{"compound": "RuCl₄* + Al* → RuCl₃* + AlCl* step on Al-terminated RuAl(100) bearing an Al precoverage of 14.9 atoms per nm²", "system": "periodic surface cell of 1.07 square nanometres", "method": "r2SCAN+rVV10//rev-vdW-DF2", "remark": "the same calculation in rev-vdW-DF2 missed its lab check on clean surfaces' barriers; an adsorbed state may be short-lived; the layer is metastable; the barrier may be too low, as DFT didn't follow the whole path; only an estimate, as no saddle converged; further bonds break past the saddle", "E_TS − E_IS, with the reactants adsorbed separately as the initial state [eV]": 1.01}
{"compound": "reaction H₂* + Cl* → HCl* + H* on Al-terminated Ni₂Al₃(10-11)", "method": "optB88-vdW//rev-vdW-DF2", "remark": "the same calculation in rev-vdW-DF2 missed its lab check; the top lies below the separated reactants or products", "E_TS − E_IS, with the reactants adsorbed separately as the initial state [eV]": 1.43}